Compound  Space group  Case  Theory  Surface energy σ [J m⁻²]
Hf5Ge3N (11-22) surface  P6_3/mcm, No. 193  -  r²SCAN  1.8
PdCdAs  F-43m  (311) surface  r²SCAN  0.6
Co3Ge4Si3 (110) surface  Im-3m, No. 229  nonmagnetic calculation  r²SCAN  1.2
CsRbCdSnTe4 (013) surface  Fdd2, No. 43  -  r2SCAN+rVV10  0.2